Computed values

According to MS1, monoclinic Ca2SnF8 (space group #12) has a formation energy from the elements of -3.29 eV per atom.

At the r2SCAN level, RbB3S5 (space group P1) shows a formation energy from the elements of -0.77 eV per atom.

At the HSE06 level, hexagonal SrPdP (space group #187) (remark: doubtful: it includes the strain energy of another functional's geometry) shows a formation energy from the elements of -1.10 eV per atom.

At the N12 level, scheelite LuNbO4 (space group #88) (remark: doubtful: it includes the strain energy of another functional's geometry) shows a formation energy from the elements of -3.13 eV per atom.